Calculated properties

When an O atom (bonded to 2 In and 1 Ga; 1.69 Å from the defect) at interstitial H (charge -1; as a hydroxyl; nearest metals Ga at 2.5 Å, Zn at 2.7 Å, Ga at 2.8 Å, Zn at 2.9 Å and In at 2.9 Å) in amorphous In-Ga-Zn oxide (In:Ga:Zn = 1:3:6) is calculated with r2SCAN (remark: not checked against measurements; a learned potential made the glass; metals trap two of the electrons, and in HSE06 such forms are almost never as stable as charge +1; includes a lasting rearrangement of the glass; without the cell's charged background, about 0.2 eV higher per unit of positive charge; with the core hole its sign may differ), the initial-state contribution to the O 1s binding energy shift from the average over O atoms in the defect-free film is -0.55 eV and the initial-state oxygen 1s core-electron binding energy minus that of the same atom without the defect is -0.03 eV.
We ran r2SCAN on an O atom (bonded to 3 Ga; 2.86 Å from the defect) at an O vacancy holding one H (charge -1; as H on metal; the missing O was bonded to 1 In and 2 Ga; nearest metals Ga at 1.7 Å, In at 1.8 Å, Ga at 2.1 Å, Ga at 3.0 Å and Ga at 3.5 Å) in a-In–Ga–Zn–O with cation ratio In:Ga:Zn = 2:3:1 (remark: not checked against measurements; a learned potential made the glass; the structure isn't a minimum in HSE06; metals trap two of the electrons, and in HSE06 such forms are almost never as stable as charge +1; includes a lasting rearrangement of the glass; without the cell's charged background, about 0.2 eV higher per unit of positive charge; with the core hole its sign may differ) and found that its initial-state contribution to the O 1s binding energy shift from the average over O atoms in the defect-free film is 0.93 eV and its initial-state oxygen 1s core-electron binding energy minus that of the same atom without the defect is 0.39 eV.
When an O atom (bonded to 1 In and 3 Zn; 3.22 Å from the defect) at interstitial H (charge -1; as a hydroxyl; nearest metals Zn at 2.2 Å, Zn at 2.4 Å, Zn at 2.5 Å, Zn at 2.5 Å and Zn at 2.6 Å) in amorphous In-Zn-O with In:Zn = 1:3 is calculated with r2SCAN (remark: not checked against measurements; a learned potential made the glass; it may ionize in a larger cell; metals trap two of the electrons, and in HSE06 such forms are almost never as stable as charge +1; without the cell's charged background, about 0.2 eV higher per unit of positive charge; with the core hole its sign may differ), the initial-state contribution to the O 1s binding energy shift from the average over O atoms in the defect-free film is 0.04 eV and the initial-state oxygen 1s core-electron binding energy minus that of the same atom without the defect is 0.27 eV.
We ran r2SCAN on an O atom (bonded to 2 In and 1 Zn; 3.11 Å from the defect) at an O vacancy holding one H (charge -1; as H on metal; the missing O was bonded to 4 Zn; nearest metals Zn at 1.7 Å, Zn at 1.7 Å, Zn at 1.9 Å, Zn at 2.3 Å and Zn at 3.2 Å) in amorphous In-Zn-O with In:Zn = 1:2 (remark: not checked against measurements; a learned potential made the glass; it may ionize in a larger cell; metals trap two of the electrons, and in HSE06 such forms are almost never as stable as charge +1; without the cell's charged background, about 0.2 eV higher per unit of positive charge; with the core hole its sign may differ) and found that its initial-state contribution to the O 1s binding energy shift from the average over O atoms in the defect-free film is -0.15 eV and its initial-state oxygen 1s core-electron binding energy minus that of the same atom without the defect is -0.06 eV.
When an O atom (bonded to 3 Ga and 1 Zn; 3.63 Å from the defect) at interstitial H (charge +1; as a hydroxyl; nearest metals Ga at 2.4 Å, Zn at 2.5 Å, Ga at 2.5 Å, Ga at 2.6 Å and Zn at 3.3 Å) in amorphous Ga-Zn oxide (Ga:Zn = 2:1) is calculated with r2SCAN (remark: not checked against measurements; a learned potential made the glass; without the cell's charged background, about 0.2 eV higher per unit of positive charge; with the core hole its sign may differ), the initial-state contribution to the O 1s binding energy shift from the average over O atoms in the defect-free film is 0.57 eV and the initial-state oxygen 1s core-electron binding energy minus that of the same atom without the defect is 0.12 eV.
We ran r2SCAN on an O atom (bonded to 1 In, 1 Ga and 1 Zn; 3.72 Å from the defect) at an O vacancy with one H 2.2 Å away (charge -1; as H on metal; the missing O was bonded to 1 In, 1 Ga and 2 Zn; the metals nearest to the vacant site are Zn at 1.4 Å, Ga at 1.5 Å, Zn at 2.0 Å, In at 2.4 Å and Zn at 3.4 Å) in a-In–Ga–Zn–O with cation ratio In:Ga:Zn = 4:2:3 (remark: not checked against measurements; a learned potential made the glass; it may ionize in a larger cell; metals trap two of the electrons, and in HSE06 such forms are almost never as stable as charge +1; without the cell's charged background, about 0.2 eV higher per unit of positive charge; with the core hole its sign may differ) and found that its initial-state contribution to the O 1s binding energy shift from the average over O atoms in the defect-free film is 0.29 eV and its initial-state oxygen 1s core-electron binding energy minus that of the same atom without the defect is -0.01 eV.
We ran r2SCAN on an O atom (bonded to 2 Ga and 1 Zn; 2.51 Å from the defect) at an O vacancy holding one H (charge -1; as H on metal; the missing O was bonded to 1 Ga and 3 Zn; nearest metals Ga at 1.6 Å, Zn at 1.8 Å, Zn at 2.1 Å, Zn at 2.7 Å and Ga at 3.2 Å) in amorphous Ga-Zn-O with Ga:Zn = 1:5 (remark: not checked against measurements; a learned potential made the glass; metals trap two of the electrons, and in HSE06 such forms are almost never as stable as charge +1; without the cell's charged background, about 0.2 eV higher per unit of positive charge; with the core hole its sign may differ) and found that its initial-state contribution to the O 1s binding energy shift from the average over O atoms in the defect-free film is -0.07 eV and its initial-state oxygen 1s core-electron binding energy minus that of the same atom without the defect is -0.36 eV.
We ran r2SCAN on an O atom (bonded to 1 In and 2 Ga; 3.04 Å from the defect) at an O vacancy (charge +2; the missing O was bonded to 3 In and 1 Ga; nearest metals Ga at 2.0 Å, In at 2.3 Å, In at 2.7 Å, In at 2.8 Å and In at 3.1 Å) in amorphous In-Ga-O with In:Ga = 3:1 (remark: not checked against measurements; a learned potential made the glass; without the cell's charged background, about 0.2 eV higher per unit of positive charge; with the core hole its sign may differ) and found that its initial-state contribution to the O 1s binding energy shift from the average over O atoms in the defect-free film is 0.42 eV and its initial-state oxygen 1s core-electron binding energy minus that of the same atom without the defect is 0.20 eV.
When an O atom (bonded to 2 In and 1 Ga; 1.44 Å from the defect) at interstitial H (charge +1; as a hydroxyl; nearest metals Ga at 2.4 Å, Ga at 2.7 Å, In at 2.8 Å, In at 2.8 Å and In at 2.8 Å) in amorphous In-Ga oxide (In:Ga = 1:1) is calculated with r2SCAN (remark: not checked against measurements; a learned potential made the glass; without the cell's charged background, about 0.2 eV higher per unit of positive charge; with the core hole its sign may differ), the initial-state contribution to the O 1s binding energy shift from the average over O atoms in the defect-free film is 0.32 eV and the initial-state oxygen 1s core-electron binding energy minus that of the same atom without the defect is 0.75 eV.
We ran r2SCAN on an O atom (bonded to 2 In and 1 Ga; 3.26 Å from the defect) at an O vacancy holding one H (charge +1; as H on metal; the missing O was bonded to 3 In and 1 Zn; nearest metals In at 1.8 Å, Zn at 2.0 Å, In at 2.2 Å, Ga at 3.5 Å and Zn at 3.7 Å) in a-In–Ga–Zn–O with cation ratio In:Ga:Zn = 2:1:2 (remark: not checked against measurements; a learned potential made the glass; includes a lasting rearrangement of the glass; without the cell's charged background, about 0.2 eV higher per unit of positive charge; with the core hole its sign may differ) and found that its initial-state contribution to the O 1s binding energy shift from the average over O atoms in the defect-free film is 0.14 eV and its initial-state oxygen 1s core-electron binding energy minus that of the same atom without the defect is 0.07 eV.
We ran r2SCAN on an O atom (bonded to 4 Zn; 3.95 Å from the defect) at interstitial H (charge +1; as a hydroxyl; nearest metals Zn at 2.4 Å, In at 2.7 Å, In at 2.7 Å, Zn at 2.9 Å and Zn at 3.0 Å) in a-In–Ga–Zn–O with cation ratio In:Ga:Zn = 2:1:3 (remark: not checked against measurements; a learned potential made the glass; without the cell's charged background, about 0.2 eV higher per unit of positive charge; with the core hole its sign may differ) and found that its initial-state contribution to the O 1s binding energy shift from the average over O atoms in the defect-free film is -0.09 eV and its initial-state oxygen 1s core-electron binding energy minus that of the same atom without the defect is 0.04 eV.
We ran r2SCAN on an O atom (bonded to 3 Ga; to 3 Ga and 1 Zn without the defect; 3.72 Å from the defect) at interstitial H (charge -1; as H on metal; nearest metals Ga at 1.5 Å, Zn at 2.0 Å, Ga at 3.0 Å, Ga at 3.3 Å and Ga at 3.3 Å) in amorphous Ga-Zn-O with Ga:Zn = 5:1 (remark: not checked against measurements; a learned potential made the glass; usually not the lowest form at this charge; includes a lasting rearrangement of the glass; without the cell's charged background, about 0.2 eV higher per unit of positive charge; with the core hole its sign may differ) and found that its initial-state contribution to the O 1s binding energy shift from the average over O atoms in the defect-free film is -0.30 eV and its initial-state oxygen 1s core-electron binding energy minus that of the same atom without the defect is -0.46 eV.
When an O atom (bonded to 1 Ga and 3 Zn; 3.93 Å from the defect) at an O vacancy holding two H (charge +2; as one H on metal and a hydroxyl; the missing O was bonded to 1 Ga and 3 Zn; nearest metals Zn at 1.7 Å, Zn at 2.0 Å, Zn at 2.9 Å, Ga at 3.0 Å and Zn at 3.1 Å) in amorphous Ga-Zn-O with Ga:Zn = 1:2 is calculated with r2SCAN (remark: not checked against measurements; a learned potential made the glass; includes a lasting rearrangement of the glass; without the cell's charged background, about 0.2 eV higher per unit of positive charge; with the core hole its sign may differ), the initial-state contribution to the O 1s binding energy shift from the average over O atoms in the defect-free film is 0.19 eV and the initial-state oxygen 1s core-electron binding energy minus that of the same atom without the defect is -0.09 eV.
We ran r2SCAN on an O atom (bonded to 3 In and 1 Ga; 2.87 Å from the defect) at an O vacancy with one H 4.3 Å away (charge -1; as H on metal; the missing O was bonded to 2 In and 1 Ga; the metals nearest to the vacant site are In at 1.8 Å, In at 2.0 Å, In at 2.2 Å, In at 2.3 Å and In at 3.8 Å) in amorphous In-Ga-O with In:Ga = 2:1 (remark: not checked against measurements; a learned potential made the glass; it may ionize in a larger cell; metals trap two of the electrons, and in HSE06 such forms are almost never as stable as charge +1; without the cell's charged background, about 0.2 eV higher per unit of positive charge; with the core hole its sign may differ) and found that its initial-state contribution to the O 1s binding energy shift from the average over O atoms in the defect-free film is 0.07 eV and its initial-state oxygen 1s core-electron binding energy minus that of the same atom without the defect is -0.06 eV.
We ran r2SCAN on an O atom (bonded to 2 In and 2 Zn; 3.42 Å from the defect) at interstitial H (charge +1; as a hydroxyl; nearest metals Zn at 2.4 Å, In at 2.8 Å, In at 2.8 Å, In at 2.9 Å and In at 3.2 Å) in amorphous In-Zn-O with In:Zn = 2:1 (remark: not checked against measurements; a learned potential made the glass; without the cell's charged background, about 0.2 eV higher per unit of positive charge; with the core hole its sign may differ) and found that its initial-state contribution to the O 1s binding energy shift from the average over O atoms in the defect-free film is 0.41 eV and its initial-state oxygen 1s core-electron binding energy minus that of the same atom without the defect is 0.27 eV.
We ran r2SCAN on an O atom (bonded to 1 In, 2 Ga and 1 Zn; to 2 Ga and 1 Zn without the defect; 2.49 Å from the defect) at interstitial H (charge -1; as H on metal; nearest metals In at 1.7 Å, Ga at 1.8 Å, Ga at 2.5 Å, Zn at 3.1 Å and Ga at 3.4 Å) in a-In–Ga–Zn–O with cation ratio In:Ga:Zn = 1:2:1 (remark: not checked against measurements; a learned potential made the glass; usually not the lowest form at this charge; includes a lasting rearrangement of the glass; without the cell's charged background, about 0.2 eV higher per unit of positive charge; with the core hole its sign may differ) and found that its initial-state contribution to the O 1s binding energy shift from the average over O atoms in the defect-free film is 0.29 eV and its initial-state oxygen 1s core-electron binding energy minus that of the same atom without the defect is -0.15 eV.
We ran r2SCAN on an O vacancy (charge +2) in a-In–Ga–Zn–O with cation ratio In:Ga:Zn = 4:1:1 (remark: not checked against measurements; a learned potential made the glass; without the cell's charged background, about 0.2 eV higher per unit of positive charge; with the core hole its sign may differ; some sites include a lasting rearrangement of the glass) and found that its defect-induced change in the average initial-state 1s binding energy of the same oxygen atoms within 4 Å of the defect (mean across 31 sites) is 0.21 eV, its initial-state O 1s ⟨EB(with defect) − EB(without defect)⟩ over the same O atoms within 4 Å of the defect (minimum of 31 sites) is -0.04 eV and its initial-state O 1s core-electron binding energy shift (ΔCEBE) from the same atoms in the defect-free host, averaged over O within 4 Å of the defect, maximum of 31 sites sampled is 0.52 eV.
We ran r2SCAN on an O atom (bonded to 4 In; 3.51 Å from the defect) at interstitial H (charge +1; as a hydroxyl; nearest metals In at 2.6 Å, In at 2.7 Å, In at 2.8 Å, Zn at 3.0 Å and In at 3.1 Å) in amorphous In-Zn oxide (In:Zn = 1:1) (remark: not checked against measurements; a learned potential made the glass; without the cell's charged background, about 0.2 eV higher per unit of positive charge; with the core hole its sign may differ) and found that its initial-state contribution to the O 1s binding energy shift from the average over O atoms in the defect-free film is 0.45 eV and its initial-state oxygen 1s core-electron binding energy minus that of the same atom without the defect is 0.25 eV.
When an O atom (bonded to 3 Ga; 3.31 Å from the defect) at an O vacancy with one H 3.0 Å away (charge -1; as H on metal; the missing O was bonded to 3 Ga; the metals nearest to the vacant site are Ga at 1.4 Å, Ga at 1.7 Å, Ga at 2.2 Å, Ga at 3.5 Å and Ga at 3.5 Å) in amorphous In-Ga-O with In:Ga = 1:5 is calculated with r2SCAN (remark: not checked against measurements; a learned potential made the glass; metals trap two of the electrons, and in HSE06 such forms are almost never as stable as charge +1; includes a lasting rearrangement of the glass; without the cell's charged background, about 0.2 eV higher per unit of positive charge; with the core hole its sign may differ), the initial-state contribution to the O 1s binding energy shift from the average over O atoms in the defect-free film is 0.21 eV and the initial-state oxygen 1s core-electron binding energy minus that of the same atom without the defect is -0.07 eV.
We ran r2SCAN on an O atom (bonded to 3 Ga; 2.62 Å from the defect) at an O vacancy holding one H (charge -1; as H on metal; the missing O was bonded to 2 Ga and 1 Zn; nearest metals Ga at 1.3 Å, Ga at 1.7 Å, Zn at 2.1 Å, Ga at 3.0 Å and Ga at 3.5 Å) in a-In–Ga–Zn–O with cation ratio In:Ga:Zn = 1:4:1 (remark: not checked against measurements; a learned potential made the glass; metals trap two of the electrons, and in HSE06 such forms are almost never as stable as charge +1; without the cell's charged background, about 0.2 eV higher per unit of positive charge; with the core hole its sign may differ) and found that its initial-state contribution to the O 1s binding energy shift from the average over O atoms in the defect-free film is 0.08 eV and its initial-state oxygen 1s core-electron binding energy minus that of the same atom without the defect is 0.26 eV.
We ran r2SCAN on an O atom (bonded to 1 In, 1 Ga and 1 Zn; 2.44 Å from the defect) at an O vacancy with one H 2.1 Å away (charge -1; as H on metal; the missing O was bonded to 2 Ga and 1 Zn; the metals nearest to the vacant site are Ga at 1.4 Å, Ga at 1.4 Å, Zn at 2.1 Å, In at 3.1 Å and Zn at 3.1 Å) in a-In–Ga–Zn–O with cation ratio In:Ga:Zn = 1:1:2 (remark: not checked against measurements; a learned potential made the glass; metals trap two of the electrons, and in HSE06 such forms are almost never as stable as charge +1; without the cell's charged background, about 0.2 eV higher per unit of positive charge; with the core hole its sign may differ) and found that its initial-state contribution to the O 1s binding energy shift from the average over O atoms in the defect-free film is -0.38 eV and its initial-state oxygen 1s core-electron binding energy minus that of the same atom without the defect is -0.08 eV.
We ran r2SCAN on an O atom (bonded to 1 Ga and 3 Zn; to 2 Ga and 2 Zn without the defect; 2.49 Å from the defect) at an O vacancy with one H 3.4 Å away (charge -1; as H on metal; the missing O was bonded to 2 Ga and 2 Zn; the metals nearest to the vacant site are Zn at 1.3 Å, Zn at 1.6 Å, Ga at 2.3 Å, In at 2.8 Å and Ga at 3.2 Å) in amorphous InGaZnO4 generated with a cooling rate of 3 K/ps (remark: not checked against measurements; a learned potential made the glass; it may ionize in a larger cell; metals trap two of the electrons, and in HSE06 such forms are almost never as stable as charge +1; without the cell's charged background, about 0.2 eV higher per unit of positive charge; with the core hole its sign may differ) and found that its initial-state contribution to the O 1s binding energy shift from the average over O atoms in the defect-free film is -0.19 eV and its initial-state oxygen 1s core-electron binding energy minus that of the same atom without the defect is -0.34 eV.
We ran r2SCAN on an O atom (bonded to 1 In and 2 Ga; 2.83 Å from the defect) at an O vacancy (charge 0; the missing O was bonded to 2 In and 2 Ga; nearest metals Ga at 1.7 Å, Ga at 1.8 Å, In at 2.0 Å, In at 2.4 Å and In at 3.5 Å) in a-In–Ga–Zn–O with cation ratio In:Ga:Zn = 3:2:1 (remark: not checked against measurements; a learned potential made the glass; includes a lasting rearrangement of the glass; with the core hole its sign may differ) and found that its initial-state contribution to the O 1s binding energy shift from the average over O atoms in the defect-free film is 0.50 eV and its initial-state oxygen 1s core-electron binding energy minus that of the same atom without the defect is 0.24 eV.
When an O atom (bonded to 3 In and 1 Ga; 3.73 Å from the defect) at an O vacancy (charge 0; the missing O was bonded to 2 In, 1 Ga and 1 Zn; nearest metals Ga at 1.4 Å, In at 2.0 Å, In at 2.2 Å, Zn at 2.6 Å and Ga at 3.2 Å) in a-In–Ga–Zn–O with cation ratio In:Ga:Zn = 3:1:1 is calculated with r2SCAN (remark: not checked against measurements; a learned potential made the glass; it may ionize in a larger cell; with the core hole its sign may differ), the initial-state contribution to the O 1s binding energy shift from the average over O atoms in the defect-free film is 0.46 eV and the initial-state oxygen 1s core-electron binding energy minus that of the same atom without the defect is -0.05 eV.